First-principles data

## a-InGaZnO (In:Ga:Zn = 4:2:3), Ga atom (bonded to 5 O; to 4 O without the defect; 2.49 Å from the defect) at interstitial H (charge -1; as a hydroxyl; nearest metals Ga at 2.2 Å, Zn at 2.2 Å, Ga at 2.5 Å, Zn at 2.6 Å and In at 3.1 Å)
HSE06 on r2SCAN geometries results
remark: such values missed their lab check; a learned potential made the glass; metals trap two of the electrons, and in HSE06 such forms are almost never as stable as charge +1; includes a lasting rearrangement of the glass
⁷¹Ga NMR quadrupolar coupling parameter C_Q: -8.0 MHz